Computed values

Q: What does N12 give for a 2D slab of HfS<sub>6</sub>SnV (Cm) (layer number N = 1)?
A: The net magnetization is 0.11 Bohr magnetons per atom.

Task: estimate the HSE06 hybrid DFT result for the (11-20) surface of BaGa (P63/mmc) (8.4 Å film) (remark: doubtful).
Answer: near-Fermi-level density of states (DOS, window half-width ≈ 0.2 eV) 0.994 states/eV per atom

Task: estimate the HSE06 hybrid DFT result for substitutional Sn on the Ga site in AlGa<sub>2</sub>Pt<sub>2</sub> (P-3m1) (on 1 of 18 sublattice sites).
Answer: near-Fermi-level density of states (DOS, window half-width ≈ 0.4 eV) 0.162 states/eV per atom

Task: estimate the mBEEF result for AgMgSn (I4/mmm).
Answer: near-Fermi-level density of states (DOS, window half-width ≈ 0.4 eV) 0.355 states/eV per atom

Q: What does DFT (PBEsol) give for Au<sub>4</sub>Ba<sub>3</sub>Cu<sub>2</sub>(010) (C2/m) (6.9 Å thick layer)?
A: The work function φ is 3.04 eV.

Q: What does PBEsol+SOC give for the (0001) facet of EuCd2Sb2 (P-3m1, no. 164) (7.4 Å thick)?
A: The surface energy γ is 0.43 J/m2.

Task: estimate the HSE06 hybrid DFT result for a neutral Nb-on-Ir antisite in AlIrMo<sub>4</sub>Nb<sub>2</sub> (Pm) (32-atom supercell, referenced to the pure elements) (remark: doubtful: it includes the strain energy of another functional's geometry).
Answer: E<sub>form</sub> 1.03 eV

Q: What does r2SCAN+D3(BJ) give for Hf<sub>5</sub>RhSb<sub>2</sub> (I4/mcm) (remark: doubtful: it includes the strain energy of another functional's geometry)?
A: The ΔH<sub>f</sub> is -0.63 eV/atom.

Q: What does r2SCAN meta-GGA give for Ag substituting for Ir (next to 2 Fe, 8 Ir and 2 Pt) in FeIr6Pt (P4/mmm) (1 in 24)?
A: The substitution energy E<sub>sub</sub> is 0.95 eV.

Q: What does SevenNet-l3i5 (machine-learned potential) give for O<sub>3</sub>SnTi(010) (P2<sub>1</sub>/m) (3.7 Å thick layer)?
A: The surface energy γ is 0.26 J/m2.

Q: What does r2SCAN meta-GGA give for In<sub>4</sub>Ir<sub>3</sub>Rh (I4/mmm)?
A: The lattice constant a is 4.588 Å and the c-axis lattice parameter is 12.68 Å.

Q: What does MS-B86bl give for substitutional Cl on the Se site (site 6 of 7) in ordered TiPtS<sub>0.5</sub>Se<sub>3.5</sub> (P3m1) (on 1 of 21 sublattice sites) (remark: doubtful: it includes the strain energy of another functional's geometry)?
A: The substitution energy E<sub>sub</sub> is -0.67 eV.

Task: estimate the HSE06 hybrid DFT result for NNb<sub>3</sub>(100) (Pnma) (5.5 Å thick layer).
Answer: near-Fermi-level density of states (DOS, window half-width ≈ 0.2 eV) 0.291 states/eV per atom

Task: estimate the r2SCAN+rVV10 result for a 2D slab of Cl<sub>6</sub>Mg<sub>2</sub>Mn (C2/m) (layer count 2).
Answer: conduction-band effective mass 1.55 m_e

Q: What does r2SCAN+rVV10 give for substitutional Bi on the Ni site in spinel GeNi<sub>2</sub>O<sub>4</sub> (on 1 of 8 sublattice sites) (remark: doubtful: it includes the strain energy of another functional's geometry)?
A: The substitution energy E<sub>sub</sub> is 3.61 eV.

Q: What does HSE06 hybrid DFT give for substitutional Ir on the Sn site in chalcopyrite As<sub>2</sub>SnZn (x_Ir = 25%)?
A: The calculated E<sub>gap</sub> (HOMO-LUMO) is 0.000 eV.

Task: estimate the HSE06 hybrid DFT result for a (10-10)-cut slab of MgO<sub>6</sub>Sc<sub>2</sub>Sn (roughly 9 angstroms thick, using the ordered phase's crystallographic axes, outermost scandium atoms replaced by gallium).
Answer: calculated smallest direct gap 2.341 eV

Task: estimate the r2SCAN meta-GGA result for substitutional Mn on the vanadium site in C<sub>2</sub>MoTa<sub>2</sub>V (P3m1) (on 1 of 4 sublattice sites).
Answer: substitution energy E<sub>sub</sub> 1.64 eV

Task: estimate the r2SCAN meta-GGA result for BiC<sub>4</sub>Ga<sub>4</sub>Ta<sub>7</sub> (P-6m2) (pair in the middle configuration) (remark: doubtful).
Answer: pair binding energy (negative = bound) -0.682 eV

Task: estimate the r2SCAN meta-GGA result for a neutral Cs vacancy in Cs2LiCrI6 (P-3m1) (30-atom cell) (remark: doubtful: the moment doesn't fit the electron count, so bands are partly filled on this k-mesh).
Answer: net μ<sub>spin</sub> per cell 9.738 μB and highest spin magnetic moment among all atomic sites 3.172 μB

Task: estimate the PET-MAD-S 1.6+D3(BJ) (machine-learned potential) result for ordered AgInTe<sub>1.5</sub>Se<sub>0.5</sub> (C2).
Answer: compression modulus 44 GPa

Task: estimate the r2SCAN meta-GGA result for the (11-20) surface of CaScSe2 (R-3m) (5.9 Å film).
Answer: surface energy γ 0.91 J/m2

Task: estimate the r2SCAN meta-GGA result for substitutional Sb on the Ge site (site 1 of 2) in CuGe<sub>2</sub>InO<sub>6</sub> (R3) (on 1 of 8 sublattice sites).
Answer: lattice constant a 5.201 Å, c-axis lattice parameter 13.42 Å and relative change in mean atomic volume 3.480 %

Task: estimate the r2SCAN meta-GGA result for a neutral vacant Ti site in N<sub>4</sub>NbTiZr<sub>2</sub> (P4mm) (supercell size: 32 atoms).
Answer: mean outward displacement of first-shell atoms from the defect site 0.078 Å and max. displacement of host atoms 0.139 Å

Q: What does r2SCAN+rVV10 give for the (100) surface of CaPdAuGa2 (P4/nmm) (4.2 Å film)?
A: The surface energy γ is 1.15 J/m2.

Task: estimate the rev-vdW-DF2 result for a neutral Rh vacancy (site 2 of 2) in Rh2PtAl (I-4m2) (32-atom cell).
Answer: near-Fermi-level density of states (DOS, window half-width ≈ 0.4 eV) 0.904 states/eV per atom

Q: What does r2SCAN+D3(BJ) give for a sheet of NiO2 (R-3m) (4 layers)?
A: The CBM depth below vacuum is 7.09 eV.

Q: What does r2SCAN meta-GGA give for substitutional Cd on the Cu site in CaCuO<sub>2</sub> (P4/mmm) (x_Cd = 6.25%)?
A: The near-Fermi-level density of states (DOS, window half-width ≈ 0.4 eV) is 0.162 states/eV per atom.

Q: What does optB88-vdW give for Pt9CuZn2 (P4/mmm)?
A: The near-Fermi-level density of states (DOS, window half-width ≈ 0.4 eV) is 0.779 states/eV per atom.

Q: What does MACE-MPA-0 (machine-learned potential) give for Co<sub>2</sub>Ga<sub>2</sub>Y (I4/mmm)?
A: The compression modulus is 99 GPa.

Q: What does r2SCAN meta-GGA give for P substituting for As (site 2 of 4) in Mn4As6S3 (R3m) (1 in 12)?
A: The substitution energy E<sub>sub</sub> is -0.29 eV.

Task: estimate the DFT (PBEsol) result for PdPtTe<sub>4</sub>(110) (C2/m) (11.9 Å thick layer).
Answer: surface energy γ 0.79 J/m2